DFT results

Cu substituting for Ni at the (111) twin boundary in MnP-type NiSi, 0.88 solute atoms per nm² by DFT-PBEsol (remark: not checked against measurements) -> lowest segregation energy relative to the same kind of site in bulk NiSi (negative if bound) -0.52 eV